Simulation summary

Q: What does CCSD(T) with measured sublimation enthalpies give for the reaction MoH2Cp2(g) → Mo(s) + 5 C2H2(g) + H2(g)?
A: The enthalpy of reaction at 298 K is 9.06 eV.

Task: estimate the CCSD(T) with measured sublimation enthalpies and rev-vdW-DF2's formation energy of the solid result for the reaction IrF6(g) + 5/2 SiH3Cl(g) → IrSi(s) + 3/2 SiF4(g) + 5/2 H2(g) + 5/2 HCl(g), per IrF6 consumed.
Answer: enthalpy of reaction at 298 K -15.87 eV

Q: What does CCSD(T) with measured sublimation enthalpies give for the reaction Rh(acac)(CO)2(g) + 3/2 N2H4(g) → Rh(s) + 3 HCN(g) + 4 CO(g) + 5 H2(g) (acac: acetylacetonate)?
A: The enthalpy of reaction at 298 K is 4.58 eV.

Task: estimate the ωB97M(2) with measured sublimation enthalpies and rev-vdW-DF2's formation energy of the solid result for the reaction NbBr5(g) + 13/8 Si2H6(g) → NbSi2(s) + 5/4 SiBr4(g) + 39/8 H2(g) (remark: the same calculation in ωB97M-V missed its lab check).
Answer: enthalpy of reaction at 298 K -3.25 eV

Q: What does ωB97M-V with measured sublimation enthalpies and rev-vdW-DF2's formation energy of the solid give for the reaction Ti(CH3CH(CH3)O)4(g) + 2 SiH4(g) → TiSi2(s) + 4 CH3C(CH3)O(g) + 6 H2(g) (remark: this method missed its lab check)?
A: The enthalpy of reaction at 298 K is 4.02 eV.

Q: What does CCSD(T) with measured sublimation enthalpies and rev-vdW-DF2's formation energy of the solid give for the reaction Ru(chd)(CO)3(g) + 3 [AlH(CH3)2]2(g) → RuAl6(s) + chd(g) + 3 CO(g) + 6 CH3(g) + 6 CH4(g) (chd: 1,3-cyclohexadiene)?
A: The enthalpy of reaction at 298 K is 8.10 eV.

Q: What does ωB97M-V with measured sublimation enthalpies give for the reaction Ru(C6H6)(chd)(g) + 5/2 (CH3)3CNH2(g) → Ru(s) + 39/4 C2H4(g) + 5/2 HCN(g) (chd: 1,3-cyclohexadiene) (remark: this method missed its lab check)?
A: The enthalpy of reaction at 298 K is 9.16 eV.

Q: What does ωB97M-V with measured sublimation enthalpies and rev-vdW-DF2's formation energy of the solid give for the reaction TaI5(g) + 2 SiHCl3(g) + 9/2 H2(g) → TaSi2(s) + 6 HCl(g) + 5 HI(g) (remark: this method missed its lab check)?
A: The enthalpy of reaction at 298 K is 5.46 eV.

Q: What does ωB97M-V with measured sublimation enthalpies and rev-vdW-DF2's formation energy of the solid give for the reaction Rh(CH2CHCH2)(CO)2(g) + AlI3(g) + 1/2 H2(g) → RhAl(s) + CH3CHCH2(g) + 2 CO(g) + 3/2 I2(g) (remark: this method missed its lab check)?
A: The enthalpy of reaction at 298 K is 0.48 eV.

Q: What does CCSD(T) with measured sublimation enthalpies and rev-vdW-DF2's formation energy of the solid give for the reaction 3 Ir(Me-amd)(CO)2(g) + 5 SiH4(g) → Ir3Si5(s) + 3 CH3CHNCH3(g) + 3 HCN(g) + 6 CO(g) + 23/2 H2(g) (Me-amd: N,N'-dimethylacetamidinate)?
A: The enthalpy of reaction at 298 K is 0.27 eV.

Q: What does ωB97M-V with measured sublimation enthalpies and rev-vdW-DF2's formation energy of the solid give for the reaction Ni(acac)2(g) + 2/3 Si3H8(g) → NiSi2(s) + 2 CH3C(O)CHCCH2(g) + 5/3 H2(g) + 2 H2O(g) (acac: acetylacetonate) (remark: this method missed its lab check)?
A: The enthalpy of reaction at 298 K is 1.34 eV.

Q: What does ωB97M-V with measured sublimation enthalpies and rev-vdW-DF2's formation energy of the solid give for the reaction 2 Sc(MeCp)3(g) + Al(N(CH3)2)3(g) → Sc2Al(s) + 6 cyclo[C(CH2)CHCHCHCH](g) + 3/2 C2H2(g) + 3 HCN(g) + 9 H2(g) (remark: this method missed its lab check)?
A: The enthalpy of reaction at 298 K is 23.34 eV.

Task: estimate the ωB97M-V with measured sublimation enthalpies and rev-vdW-DF2's formation energy of the solid result for the reaction 2 Ru(acac)2(CO)2(g) + 9 SiH2Cl2(g) → Ru2Si3(s) + 6 SiCl2(g) + 6 C2H2(g) + 12 CO(g) + 14 H2(g) + 6 HCl(g) (acac: acetylacetonate) (remark: this method missed its lab check).
Answer: enthalpy of reaction at 298 K 33.64 eV

Task: estimate the ωB97M-V with measured sublimation enthalpies and rev-vdW-DF2's formation energy of the solid result for the reaction RuH2(PF3)4(g) + Al(CH3)3(g) + 1/2 H2(g) → RuAl(s) + 4 PF3(g) + 3 CH4(g) (remark: this method missed its lab check).
Answer: enthalpy of reaction at 298 K -0.99 eV

Task: estimate the ωB97M-V with measured sublimation enthalpies and rev-vdW-DF2's formation energy of the solid result for the reaction 2 CoCp(CO)2(g) + 1/2 Si2Cl6(g) + 5/2 H2(g) → Co2Si(s) + 2 CpH(g) + 4 CO(g) + 3 HCl(g) (remark: this method missed its lab check).
Answer: enthalpy of reaction at 298 K 0.58 eV

Q: What does ωB97M(2) with measured sublimation enthalpies give for the reaction Ir(C2H4)2Cp(g) + 19/2 H2(g) → Ir(s) + C2H4(g) + 7 CH4(g) (remark: the same calculation in ωB97M-V missed its lab check)?
A: The enthalpy of reaction at 298 K is -6.81 eV.